Simulation summary

crystal, symmetry, system, functional, remark, result, experiment
tetragonal Zn₂MgO₃, I4̄m2, -, PBE+D4, -, mh* (harmonic average over directions) 0.654 m0, -
cubic Rb₄ICl₃, Pm3̄m, -, revPBE, -, mh* (harmonic average over directions) 1.277 m0, -
GaP, -, -, PBEsol, -, mh* (harmonic average over directions) 0.206 m0; G_Hill 53.03 GPa; isotropic Young's modulus in the Voigt–Reuss–Hill (VRH) scheme 131.7 GPa; C11 134.5 GPa; C12 60.26 GPa, "hole mass = 0.5 m_e (mean value), shear modulus = 58 GPa (zincblende, isotropic polycrystal average), Young's modulus = 142.9 GPa (zincblende, isotropic polycrystal average), C11 = 141.2 GPa (zincblende, single crystal, 300 K, n-type, 1-8e16 cm-3), C12 = 62.53 GPa (single crystal, 300 K)"
tetragonal BAl₂As₂Sb, I4̄m2, -, PBE, doubtful: the gap is so narrow that the bands may be inverted, mh* (harmonic average over directions) 0.336 m0, -
B3 BeTe, -, -, PBE, -, mh* (harmonic average over directions) 0.283 m0, -
tetragonal W₂CaSrO₈, I4̄, -, PBE, -, mh* (harmonic average over directions) 2.467 m0; ΔH_mix relative to CaWO₄ (I41/a) and SrWO₄ (I41/a) 7.373 meV/atom, -
antifluorite K₂Te, -, (001)-plane biaxial strain: -1%, PBE, doubtful, mh* (harmonic average over directions) 7.833 m0, -
ceria (CeO₂), -, "(001) in-plane biaxial strain of +1.5%, no out-of-plane cell relaxation", MS2, doubtful, mh* (harmonic average over directions) 1.460 m0, -